First-principles data

We ran PBEsol on r²SCAN geometries on the model's 39 Ti atoms bonded to three N and three O in the electrode in a stack of o-phase Hf0.5Zr0.5O2 MIM stack (TiN(111) electrodes, O excess of 5.6 atoms nm⁻²) (remark: atoms' shifts narrowly missed their lab check; one small model of the interface; the oxide has a head-to-head domain wall) and found that its average initial-state Ti 2p chemical shift from the mean binding energy in the electrode interior is 0.05 eV, its lowest initial-state Ti 2p chemical shift referenced to the mean peak position inside the electrode is -0.04 eV and its maximum initial-state Ti 2p core-level shift relative to the mean line inside the electrode is 0.24 eV.

We ran PBEsol on r²SCAN geometries on the model's 39 Ti atoms bonded to six N in the electrode in a stack of amorphous HfO2 film with TiN(001) top and bottom electrodes and 5.2 × 10¹⁴ cm⁻² of extra oxygen (remark: atoms' shifts narrowly missed their lab check; one small model of the interface; the stack has a lower, rebuilt form) and found that its average initial-state Ti 2p chemical shift from the mean binding energy in the electrode interior is 0.09 eV, its lowest initial-state Ti 2p chemical shift referenced to the mean peak position inside the electrode is -0.05 eV and its maximum initial-state Ti 2p core-level shift relative to the mean line inside the electrode is 0.24 eV.

We ran PBEsol on r²SCAN geometries on the model's 16 Ti atoms bonded to five N and one O in the electrode in a stack of monoclinic ZrO2(010) between TiN(001) electrodes with 5.5 more O per nm² (remark: atoms' shifts narrowly missed their lab check; one small model of the interface) and found that its average initial-state Ti 2p chemical shift from the mean binding energy in the electrode interior is 0.63 eV, its lowest initial-state Ti 2p chemical shift referenced to the mean peak position inside the electrode is 0.39 eV and its maximum initial-state Ti 2p core-level shift relative to the mean line inside the electrode is 0.84 eV.